[r²SCAN+rVV10] CaF2(111) deposited on BaPdS2(010): work of separation = 0.409 J/m², shortest distance across = 2.54 Å, interface dipole = 0.312 eV